Calculated properties

Task: estimate the GGA-PBEsol result for Hf0.5Zr0.5O2:Ti (Pca2₁, Ti on 12.5% of cation sites) ((001) film with ε_xx = ε_yy = +2% in the film plane, one quasirandom Hf14Zr14Ti4O64 supercell, monodomain, index 1 for the long axis, index 3 for the polarization direction relative to fluorite) (remark: not checked against measurements).
Answer: piezoelectric modulus e33 -2.96 C/m2, piezoelectric modulus e31 -5.39 C/m2, piezoelectric modulus e32 -3.21 C/m2, piezoelectric modulus e15 -0.85 C/m2 and piezoelectric modulus e24 0.44 C/m2

Task: estimate the RPBE-D3//r2SCAN+rVV10 result for NH2(ads) on bare β-phase Ga2O3(010) (not dissociated, surface concentration 0.73E14 cm-2) (remark: not checked against measurements; the gap nearly closes, so it's sensitive to the cell and method; the surface is metastable, as it has a lower form).
Answer: E_ads (negative for stable adsorption) -2.91 eV

Task: estimate the GGA-PBEsol result for t-HfO2:Mg (P42/nmc) with 3.12% Mg on the cation sublattice and 1.56% charge-compensating V_O on the O sublattice (in-plane lattice fixed to the polar phase's (111) plane at +1% biaxial strain, most stable orientation of this phase, one Hf31MgO63 special quasirandom structure) (remark: not checked against measurements; the tetragonal cell is distorted, and is tetragonal only on average).
Answer: minimum pseudocubic lattice parameter 5.055 Å, intermediate pseudocubic lattice parameter 5.081 Å and max(a_pc, b_pc, c_pc) 5.175 Å

Q: What does r2SCAN+rVV10 give for the band of the rock of CH3 bonded to Si (mixed with the motion of the slab's own bonds; the higher in wavenumber of 2 such; 11 modes per cell) on amorphous SiO2 with 4.1 Si-CH3 per nm² (1.5 nm² surface cell) (remark: not checked against measurements; one small patch, and a learned potential made the glass; less sure, as it couples to atoms that were held)?
A: The IR intensity per cell from the dynamic dipole normal to the surface is 140 km/mol.

Q: What does rev-vdW-DF2 with HSE06 band edges give for a Se-for-P substitution (Se_P) in cubic In4AsP3 in P-43m (ordered compound, μ_i set to the pure elements) (remark: not checked against measurements)?
A: The formation energy (E_F = E_g/2) is -0.63 eV and the most stable charge state with the Fermi level at midgap is 1 e.

Q: What does HSE give for a-Hf0.5Zr0.5O2/a-SiO2 interface with a nearby oxygen vacancy (a-Hf0.5Zr0.5O2 side, 5.6 Å from interface 1, site with 3 Zr nearest neighbors) (remark: one site in one model; not converged with the cell's size; a lower structure may be missing; this method missed its lab check; includes rebonding)?
A: The E − E_V of amorphous Hf0.5Zr0.5O2 for the vertical +2 → +1 transition is 5.16 eV, the structural relaxation energy after vertical charging, q = +2 to q = +1 is 1.04 eV, the E − E_V of amorphous Hf0.5Zr0.5O2 for the vertical +1 → +2 transition is 2.82 eV, the structural relaxation energy after vertical charging, q = +1 to q = +2 is 1.29 eV and the ΔQ between the relaxed geometries of charge states +2 and +1 is 3.8 amu^½ Å.

Task: estimate the GGA-PBEsol result for the band of the skeletal bend at Hf bonded to three Cl and three O (mixed with the bend of OH bonded to three Hf; antisymmetric Hf-O stretch of O bonded to three Hf; one mode per cell) at the reacting site after the step O-H* + HfCl4 → O-HfCl3* + HCl on HfO2(001) (monoclinic, hydroxylated, 7.6 bridging OH/nm²) (1.1 nm² surface cell) (remark: not checked against measurements; the product may have lower forms; less sure, as it couples to atoms that were held).
Answer: IR intensity per cell from the dynamic dipole normal to the surface 4.3 km/mol

Task: estimate the ωB97M-V//ωB97X-D3(BJ) result for the gas-phase ion-pair formation e⁻ + C2F5CH=CH2 → CF3CFCHCH2⁺ + F⁻ + e⁻ (parent molecule: 3,3,4,4,4-pentafluoro-1-butene) (remark: not checked against measurements).
Answer: 0 K thermochemical threshold energy 9.52 eV

Q: What does LAK on r2SCAN geometries give for an O atom (bonded to 4 In; 3.20 Å from the defect) at an O vacancy (charge +2; the missing O was bonded to 4 In; nearest metals In at 2.2 Å, In at 2.5 Å, In at 2.9 Å, In at 3.0 Å and In at 3.6 Å) in amorphous In2O3 (remark: such values missed their lab check; a learned potential made the glass)?
A: The nuclear quadrupole coupling constant C_Q of ¹⁷O is 2.78 MHz.

Q: What does HSE give for antisite Ga on the N sublattice (Ga_N) in hexagonal gallium nitride (charge +3, spin 1/2, about Cs symmetry, nucleus: N with 4 Ga at 1.89 to 1.97 Å, 4.21 Å from the atom with the most spin) (remark: this charge is never the stable one)?
A: The isotropic part of the nitrogen-14 hyperfine tensor is 3.44 MHz, the ¹⁴N anisotropic hyperfine constant b (A∥ = a + 2b) is 0.72 MHz, the ¹⁴N NQCC is 0.56 MHz, the quadrupolar asymmetry parameter η_Q is 0.87, the site spin magnetisation (Voronoi-cell integration) is 0.014 electrons and the s-projected spin magnetization within the atom's PAW sphere is 0.001 electrons.

Task: estimate the r²SCAN result for a Ga atom (bonded to 5 O; 2.15 Å from the defect) at an O vacancy (charge 0; the missing O was bonded to 3 Ga; nearest metals Ga at 1.4 Å, Ga at 1.5 Å, Ga at 2.1 Å, Ga at 3.2 Å and Ga at 3.3 Å) in amorphous Ga-Zn-O with Ga:Zn = 5:1 (remark: not checked against measurements; a learned potential made the glass; with the core hole its sign may differ).
Answer: initial-state Ga 1s binding energy relative to the average for gallium in the defect-free film 0.44 eV and defect-induced initial-state shift in the Ga 1s binding energy of the same atom 0.60 eV

Q: What does harmonic transition-state theory on r2SCAN+rVV10//rev-vdW-DF2 give for the formation of CH* and NH* from CHNH* on (10-11)-oriented hexagonal MoSi2 with a terminating Si layer (remark: the same calculation in rev-vdW-DF2 missed its lab check on barriers; the barrier may be too low, as DFT didn't follow the whole path)?
A: The base-10 logarithm of the forward reaction rate constant in s⁻¹ at 200 °C is 1.3, the base-10 logarithm of the forward reaction rate constant in s⁻¹ at 300 °C is 3.5, the base-10 logarithm of the forward reaction rate constant in s⁻¹ at 400 °C is 5.0 and the log10 of the reverse rate constant in s⁻¹ at 300 °C, per site at unit coverages is -1.3.

Task: estimate the transition-state theory on rev-vdW-DF2//r2SCAN+rVV10 (no better than guessing on published processes) result for the initial uptake of (cyclopentadienyl)tris(dimethylamido)hafnium after the inhibitor benzenethiol (100 Pa; a full layer wherever it stays) on pair of bare W(110) and, as its reference, amorphous SiO2 with 4.1 OH/nm² (p_precursor = 10 Pa) (remark: this method missed its lab check on sticking probabilities; first steps on ideal surfaces, not a film's selectivity; one patch of a glass that a learned potential made; the slab has a lower form; this approach missed its lab check on selectivity; uptake on W(110) is rough).
Answer: log10 of the uptake rate ratio of W(110) to SiO2 at 150 °C -7.7, log10 of the uptake rate ratio of W(110) to SiO2 at 250 °C -8.3 and log10 of the uptake rate ratio of W(110) to SiO2 at 350 °C -8.7

Q: What does B2GP-PLYP-D3(BJ)//ωB97X-D3(BJ) give for the gas-phase dissociative electron attachment e⁻ + SnCl3(O2CH) → SnCl3⁻ + O2CH (remark: not checked against measurements)?
A: The 0 K thermochemical threshold energy is -0.40 eV.

Q: What does r2SCAN on r2SCAN+rVV10 geometries give for a surface Ti atom (bonded to 7 Si, and to F of the adsorbate; 0.1 Å above the adsorbate-free surface's top heavy atom; one of 3 alike) beside reacted WF6 (split into F4W (on Si and Ti), F (on Si and Ti) and F (on Ti)) on bare C54-TiSi2(001) (coverage 0.64 per nm²) (remark: the thin slab distorts; the surface is metastable, as it has a lower form; other products may be lower)?
A: The ground-state QTAIM charge of Ti is 1.48 e, the Bader charge on Ti in the core-hole state, including the charge of the hole is 1.07 e and the CLS_max − CLS_min for Ti 2p3/2 over like atoms (initial state) is 0.13 eV.

Q: What does r2SCAN ΔSCF give for a Hf atom (bonded to 5 O at 2.09 to 2.15 Å and 2 Ru at 2.86 to 3.27 Å; 2.0 Å from the defect's centre; 2.6 Å into the amorphous HfO2 from the electrode's outer plane) at an O vacancy (2.2 Å into the amorphous HfO2 from the electrode's outer plane) in a stack of amorphous HfO2 between Ru(0001) electrodes (remark: atoms' shifts narrowly missed their lab check; one small model of the interface; the stack has a lower, rebuilt form; includes a wider rearrangement of the stack; a final state screened by an electron from the metal, up to 1 eV under the poorly screened one; the frozen core made Hf's shifts 21% too large in test molecules)?
A: The ΔE_B(Hf 4f) relative to the same atom in the defect-free system is 0.01 eV.

Task: estimate the r²SCAN result for wurtzite GaN with 2.08% Be on the cation sublattice and 2.08% O on the anion sublattice (stress-free, Ga47BeN47O SQS supercell, one configuration, monodomain) (remark: not checked against measurements).
Answer: stiffness tensor element c11 352 GPa, stiffness tensor element c12 127 GPa, stiffness tensor element c13 93 GPa, stiffness tensor element c33 397 GPa and stiffness tensor element c44 96 GPa

Task: estimate the transition-state theory on ωB97M-V//PBE0-D3(BJ) result for the gas-phase reaction Te(NMe2)2 → TeH(NMe2) + MeN=CH2 (remark: not checked against measurements).
Answer: log10 of the high-pressure-limit unimolecular rate constant k∞ in s⁻¹ at 200 °C -9.5, log10 of the high-pressure-limit unimolecular rate constant k∞ in s⁻¹ at 300 °C -5.3 and log10 of the high-pressure-limit unimolecular rate constant k∞ in s⁻¹ at 400 °C -2.4

Task: estimate the ωB97M-V//ωB97X-D3(BJ) result for the reaction MoOF4⁺(g) → MoOF3⁺(g) + F(g) (remark: not checked against measurements).
Answer: ΔE of dissociation at 0 K 0.24 eV

Q: What does r²SCAN give for Cu substituting for Si at the Σ5 (001) twist grain boundary in diamond-cubic Si (substituting on the most open Si site, charge 0, one solute atom per 1.48 nm²) (remark: not checked against measurements)?
A: The impurity segregation energy with respect to the substitutional position in bulk Si (negative = attractive) is -0.86 eV.

Task: estimate the optB88-vdW//r2SCAN+rVV10 result for the reaction Ru(tmm)(CO)3 → Ru(tmm)(CO)3* (between the inhibitors; Ru(tmm)(CO)3 = tricarbonyl(trimethylenemethane)ruthenium) at a full inhibitor layer of butylamine (bound by BuNH2 → C4H10N* + ½ H2; 2.5 per nm²) on pristine Ru(0001) (surface cell area 1.57 nm²) (remark: not checked against measurements; the inhibitors move aside, over an unknown barrier; the top may be a constrained point on the way into the layer).
Answer: TS energy relative to separated reactants 0.51 eV and transition-state energy relative to the adsorbed state 1.32 eV

Q: What does ωB97M-V//ωB97X-D3(BJ) give for the gas-phase dissociation Mo(OEt) → Mo + OEt (remark: not checked against measurements; a structure keeps a stray imaginary mode)?
A: The D_0 is 2.99 eV.

Q: What does optB88-vdW//r2SCAN+rVV10 give for the reaction Mo(CO)6 → Mo(CO)5* + CO at a full inhibitor layer of trichloro(propyl)silane (bound by Si(nPr)Cl3 + H* → SiC3H7Cl2* + HCl; 2.7 per nm²) on a-Al2O3 with a surface OH coverage of 7.2 per nm² (surface cell area 1.11 nm²) (remark: not checked against measurements; one patch of a glass that a learned potential made; the slab has a lower form)?
A: The reaction energy with the products still adsorbed, referenced to the separated reactants is 2.15 eV and the overall reaction energy, separated reactants to separated products is 2.39 eV.

Task: estimate the GGA-PBEsol result for orthorhombic NbPd2 in Immm (remark: not checked against measurements).
Answer: electron-phonon mass enhancement parameter λ 0.358, λ_tr along the a axis 0.443, λ_tr along the b axis 0.329, transport EPC constant λ_tr (c axis) 0.344 and logarithmic mean phonon energy, ω_log 17.1 meV

Q: What does r2SCAN+rVV10 + transition-state theory with a kT/h prefactor give for an O vacancy near the Si(001)/SiO2 boundary (model no. 2) (1.4 Å into the Si from interface 1, total charge 0, reaction: Si-Si + HF → Si-F + H-Si) (remark: one path at one site in one model; may include a change elsewhere in the stack; not checked against measurements)?
A: The log₁₀ of the forward reaction rate (s⁻¹) including zero-point energy at 125 °C is -3.6, the log₁₀ of the forward reaction rate (s⁻¹) including zero-point energy at 400 °C is 3.4, the log10(k_reverse [s⁻¹]) at 125 °C, incl. ZPE is -10.1 and the log10(k_reverse [s⁻¹]) at 400 °C, incl. ZPE is -0.4.

Task: estimate the B2GP-PLYP-D3(BJ)//ωB97X-D3(BJ) result for the gas-phase dissociative ionization e⁻ + Mo(NtBu)2(NH2) → Mo(NtBu)2 + NH2⁺ + 2 e⁻ (remark: not checked against measurements; a ground state's spin is unsure).
Answer: 0 K thermochemical threshold energy 15.23 eV

Task: estimate the r2SCAN-D4//ωB97X-D3(BJ) result for the gas-phase dissociative electron attachment e⁻ + NEt3 → NEt2 + C2H5⁻ (parent molecule: triethylamine) (remark: not checked against measurements).
Answer: 0 K thermochemical threshold energy 3.14 eV

Q: What does transition-state theory on HSE06-D3(BJ)//r2SCAN+rVV10 give for MoF6 adsorbed on a-TiO2 with a surface OH coverage of 4.1 per nm² (surface cell area 1.46 nm², p = 10 Pa) (remark: not checked against measurements; one patch of a glass that a learned potential made)?
A: The log10(θ) at adsorption-desorption equilibrium for the intact molecule, 250 °C, reactions ignored is -6.9.

Q: What does PBE0-D3(BJ)//ωB97X-D3(BJ) give for the gas-phase dissociation SeMe2 → SeMe + CH3 (remark: not checked against measurements)?
A: The D_0 is 2.60 eV.

Q: What does RPBE on r2SCAN geometries give for vacancy-mediated migration of Al in hexagonal rhenium in P63/mmc (Re-site substitutional–vacancy pair, vacancy also on the Re site) (remark: not checked against measurements)?
A: The 3D migration barrier is 1.64 eV, the highest saddle-point energy for solute jumps, relative to the most stable solute–vacancy pair is 1.08 eV and the solute–vacancy binding energy (positive = attractive) is 0.18 eV.

Task: estimate the r2SCAN+rVV10 result for OH adsorbed on Si0.5Ge0.5(100)-(2×1), with one H on each dimer atom (coverage 0.82 per nm², intact) (remark: one random arrangement of the alloy; a bond of the surface opens).
Answer: substrate deformation energy E_def,sub 2.30 eV, energy cost of distorting the adsorbate from its free geometry to its adsorbed geometry 0.00 eV, adsorbate-slab interaction energy, excluding deformation energies -5.06 eV, non-local dispersion part of the adsorption energy -0.08 eV, change in zero-point vibrational energy on adsorption 0.13 eV and highest harmonic ν̃ of the adsorbate 3776 cm-1

Task: estimate the DD-r2SCAN result for N on O's site next to interstitial H in wurtzite ZnO in P63mc (in its lowest form at each charge) (remark: not checked against measurements).
Answer: relaxation volume in charge state 0 3.0 Å3, strain derivative of the formation energy in charge state 0 under tensile biaxial strain in the (001) plane -3 meV/%, lowest slope of formation energy vs. tensile strain among defect orientations, uniaxial stress along [100], charge 0 -27 meV/% and rate of change of the formation energy with uniaxial-stress tensile strain along [100], q = 0, highest value over orientations 13 meV/%